Calculated properties

At the r2SCAN+rVV10 level, the reaction I(g) → I(surface) on initially clean NiSi(010) (Pnma setting, b the shortest axis) after adsorption of 3.5 I/nm² (1.13 nm² cell) (remark: not checked against measurements; a rebuilt layer, which a real surface needn't reach; the starting surface has a lower form) shows a mean energy of reaction for building up this coverage from zero of -2.78 eV.